Compound; Symmetry; Functional; Result
Rb4AuH3; Pmmm; r2SCAN+rVV10 shifted to the HSE06 gap; "n(0) 1.80; ion-clamped dielectric constant 3.23; n at 589 nm 1.90; birefringence in the long-wavelength limit 0.024; birefringence Δn at 589 nm 0.045; Abbe number 8.7"
PBr3; Pnma; r2SCAN+rVV10; energy separation between the two highest valence bands 0.00 eV